DFT results

[AFQMC] delafossite CuAlO2 (space group R-3m): cohesion energy = 5.532 eV/atom
[MACE-MPA-0 (machine-learned potential)] Sr2TaO4 (space group I4/mmm, no. 139) (remark: without LO-TO splitting): highest optical phonon frequency at Γ = 571 1/cm
[hybrid DFT (HSE06)] TaRu, (010) film, about 10 Å thick, with Co for the outermost Ru: magnetic moment per atom = 0.38 μ_B/atom
[hybrid DFT (HSE06)] MnCo5(101) slab (space group P4/mmm, no. 123), 4.7 Å film: D(E) averaged from about 0.2 eV below to about 0.2 eV above E_F = 0.201 states/eV per atom, spin polarization ratio near the Fermi energy = 19.29 %, maximum local spin moment = 4.053 Bohr magnetons
[AM05] Hf4TiCrC4 (space group C2/m, no. 12): D(E) averaged from about 0.4 eV below to about 0.4 eV above E_F = 0.600 states/eV per atom
[hybrid DFT (HSE06)] carborundum, P_Si in a sheet, 4.17% P: electron affinity χ = 2.41 eV
[PET-OMat-S (machine-learned potential)] Ti8Zn (space group I4/mmm, no. 139): V/N = 16.9 Å3/atom
[hybrid DFT (HSE06)] Nb5Se4 (space group I4/m, no. 87), Ta_Nb (12-fold site), 1 in 15: substitutional energy = 0.27 eV